We ran r2SCAN+U shifted to the HSE06 gap on monoclinic Li₂NiP₂O₇ in P2₁, #4 and found that its long-wavelength limit of the optical refractive index n_∞ is 1.60, its ion-clamped dielectric constant is 2.57, its optical constant n at 589 nm is 1.61, its long-wavelength birefringence is 0.014, its birefringence at a wavelength of 589 nm is 0.016 and its Abbe number (ν_d) is 70. When tetragonal CH₃O₇PrS in P4₃, #78 is calculated with r2SCAN+rVV10 shifted to the HSE06 gap, the long-wavelength limit of the optical refractive index n_∞ is 1.66, the ion-clamped dielectric constant is 2.75, the optical constant n at 589 nm is 1.67, the long-wavelength birefringence is 0.022, the birefringence at a wavelength of 589 nm is 0.024 and the Abbe number (ν_d) is 67. When triclinic C₁₂H₁₇NO₃ in P1̄, #2 is calculated with r2SCAN+rVV10 shifted to the HSE06 gap, the long-wavelength limit of the optical refractive index n_∞ is 1.66, the ion-clamped dielectric constant is 2.74, the optical constant n at 589 nm is 1.68, the long-wavelength birefringence is 0.224, the birefringence at a wavelength of 589 nm is 0.250 and the Abbe number (ν_d) is 32. When Fr2NaLuI6 in Fm-3m is calculated with r2SCAN+rVV10 shifted to the HSE06 gap, the long-wavelength limit of the optical refractive index n_∞ is 1.92, the ion-clamped dielectric constant is 3.68, the optical constant n at 589 nm is 1.98, the Abbe number (ν_d) is 22, the absorption threshold for vertical transitions at α = 1 μm⁻¹ is 4.62 eV and the calculated absorption threshold measured from the band-gap energy is 0.19 eV. We ran r2SCAN shifted to the HSE06 gap on monoclinic OsSbS in P2₁/c, #14 and found that its long-wavelength limit of the optical refractive index n_∞ is 3.77, its ion-clamped dielectric constant is 14.2, its optical constant n at 589 nm is 4.66, its long-wavelength birefringence is 0.138, its birefringence at a wavelength of 589 nm is 0.710 and its absorption threshold for vertical transitions at α = 1 μm⁻¹ is 2.11 eV. We ran r2SCAN+rVV10 shifted to the HSE06 gap on orthorhombic Rb₄Au₂BiSb in Amm2, #38 and found that its long-wavelength limit of the optical refractive index n_∞ is 2.75, its ion-clamped dielectric constant is 7.54, its optical constant n at 589 nm is 3.76, its long-wavelength birefringence is 0.594, its birefringence at a wavelength of 589 nm is 1.178 and its absorption threshold for vertical transitions at α = 1 μm⁻¹ is 2.00 eV. We ran r2SCAN+rVV10 shifted to the HSE06 gap on orthorhombic C₁₂H₁₀Br₂CdN₄S₄ in P2₁2₁2, #18 and found that its long-wavelength limit of the optical refractive index n_∞ is 1.92, its ion-clamped dielectric constant is 3.70, its optical constant n at 589 nm is 1.99, its long-wavelength birefringence is 0.197, its birefringence at a wavelength of 589 nm is 0.229 and its Abbe number (ν_d) is 19. We ran r2SCAN+rVV10 shifted to the HSE06 gap on hexagonal Cs₄RbKBi₂ in P6̄m2, #187 and found that its long-wavelength limit of the optical refractive index n_∞ is 2.74, its ion-clamped dielectric constant is 7.50, its optical constant n at 589 nm is 1.84, its long-wavelength birefringence is 0.103, its birefringence at a wavelength of 589 nm is 1.060 and its absorption threshold for vertical transitions at α = 1 μm⁻¹ is 0.79 eV. We ran r2SCAN+rVV10 shifted to the HSE06 gap on KCaRhCl6 in P-31c and found that its long-wavelength limit of the optical refractive index n_∞ is 1.78, its ion-clamped dielectric constant is 3.17, its optical constant n at 589 nm is 1.82, its long-wavelength birefringence is 0.015, its birefringence at a wavelength of 589 nm is 0.017 and its Abbe number (ν_d) is 24. We ran r2SCAN shifted to the HSE06 gap on monoclinic TlRhF₄ in C2/c, #15 and found that its long-wavelength limit of the optical refractive index n_∞ is 1.98, its ion-clamped dielectric constant is 3.93, its optical constant n at 589 nm is 2.08, its long-wavelength birefringence is 0.123, its birefringence at a wavelength of 589 nm is 0.192 and its Abbe number (ν_d) is 9.4. When orthorhombic Mg₂AsN₃ in Cmc2₁, #36 is calculated with r2SCAN shifted to the HSE06 gap, the long-wavelength limit of the optical refractive index n_∞ is 2.06, the ion-clamped dielectric constant is 4.26, the optical constant n at 589 nm is 2.11, the long-wavelength birefringence is 0.030, the birefringence at a wavelength of 589 nm is 0.036 and the Abbe number (ν_d) is 30. When monoclinic ErYO₂(OH)₂ in Pm, #6 is calculated with r2SCAN shifted to the HSE06 gap, the long-wavelength limit of the optical refractive index n_∞ is 1.83, the ion-clamped dielectric constant is 3.34, the optical constant n at 589 nm is 1.85, the long-wavelength birefringence is 0.048, the birefringence at a wavelength of 589 nm is 0.050 and the Abbe number (ν_d) is 52.